DFT results

[SevenNet-0+D3(BJ) (machine-learned potential)] Ti3Pt4Bi4 (I-42m): formation energy = -0.47 eV per atom